DFT results

r2SCAN predicts that a neutral Cu vacancy (next to 2 Ag, 8 Cu and 2 Ir) in tetragonal Cu$_{6}$AgIr [P4/mmm] (supercell size: 32 atoms) has a mean outward relaxation of the nearest neighbours around the defect of -0.019 Å and a displacement d$_{max}$ of the most displaced host atom of 0.111 Å. r2SCAN gives a neutral C vacancy (next to 6 Ti) in rhombohedral VTi$_{7}$C$_{4}$ [R3m] (supercell size: 24 atoms) a mean outward relaxation of the nearest neighbours around the defect of 0.023 Å and a displacement d$_{max}$ of the most displaced host atom of 0.089 Å.